{"formula": "BaAl2GeS6", "sg": "P1, No. 1", "xc": "r²SCAN", "high-frequency dielectric constant": 4.86, "ionic dielectric constant": 7.74, "refractive index n": 2.20, "birefringence": 0.072, "reflectivity below the band gap": 0.141, "electronic dipole polarizability [Å³ per formula unit]": 31.6}
{"formula": "SnSbF5", "sg": "Cc, No. 9", "xc": "HSE", "high-frequency dielectric constant": 2.96, "refractive index n": 1.72, "birefringence": 0.117, "reflectivity below the band gap": 0.070, "electronic dipole polarizability [Å³ per formula unit]": 11.2}
{"formula": "Li2MnBr4", "sg": "Cmmm", "xc": "r2SCAN+U and HSE06", "high-frequency dielectric constant": 3.35, "ionic dielectric constant": 7.50, "refractive index n": 1.83, "birefringence": 0.064, "reflectivity below the band gap": 0.086, "electronic dipole polarizability [Å³ per formula unit]": 17.6}
{"formula": "NdP5", "sg": "P21/m, No. 11", "xc": "r²SCAN", "high-frequency dielectric constant": 11.2, "ionic dielectric constant": 2.28, "refractive index n": 3.35, "birefringence": 0.212, "reflectivity below the band gap": 0.291, "electronic dipole polarizability [Å³ per formula unit]": 23.9}
{"formula": "Ca2BN2F", "sg": "Pnma", "xc": "r²SCAN", "high-frequency dielectric constant": 3.47, "ionic dielectric constant": 6.34, "refractive index n": 1.86, "birefringence": 0.164, "reflectivity below the band gap": 0.091, "electronic dipole polarizability [Å³ per formula unit]": 8.94}
{"formula": "Cu3O2(AsO4)", "sg": "Cmc21, No. 36", "xc": "r2SCAN and HSE06", "high-frequency dielectric constant": 4.35, "ionic dielectric constant": 5.86, "refractive index n": 2.09, "birefringence": 0.466, "reflectivity below the band gap": 0.124, "electronic dipole polarizability [Å³ per formula unit]": 15.3}
{"formula": "MnTiTaO6", "sg": "P42nm", "xc": "HSE", "high-frequency dielectric constant": 5.48, "refractive index n": 2.34, "birefringence": 0.287, "reflectivity below the band gap": 0.161, "electronic dipole polarizability [Å³ per formula unit]": 14.1}
{"formula": "NaBa4CuO4(CO3)2", "sg": "I-42m", "xc": "r²SCAN", "high-frequency dielectric constant": 3.50, "ionic dielectric constant": 9.00, "refractive index n": 1.87, "birefringence": 0.068, "reflectivity below the band gap": 0.092, "electronic dipole polarizability [Å³ per formula unit]": 28.4}
{"formula": "BaLaAgSeS2", "sg": "Cmcm, No. 63", "xc": "r2SCAN and r2SCAN+rVV10", "high-frequency dielectric constant": 5.84, "ionic dielectric constant": 9.10, "refractive index n": 2.42, "birefringence": 0.169, "reflectivity below the band gap": 0.172, "electronic dipole polarizability [Å³ per formula unit]": 24.1}
{"formula": "Ca4TaN4", "sg": "P-1, No. 2", "xc": "HSE", "high-frequency dielectric constant": 6.69, "refractive index n": 2.59, "birefringence": 0.235, "reflectivity below the band gap": 0.196, "electronic dipole polarizability [Å³ per formula unit]": 23.2}
{"formula": "BaMo2O2(P2O7)2", "sg": "P21/c, No. 14", "xc": "HSE", "high-frequency dielectric constant": 2.99, "refractive index n": 1.73, "birefringence": 0.059, "reflectivity below the band gap": 0.072, "electronic dipole polarizability [Å³ per formula unit]": 29.3}
{"formula": "thiogallate-type cadmium aluminum selenide", "xc": "HSE", "high-frequency dielectric constant": 5.51, "refractive index n": 2.35, "birefringence": 0.019, "reflectivity below the band gap": 0.162, "electronic dipole polarizability [Å³ per formula unit]": 25.6}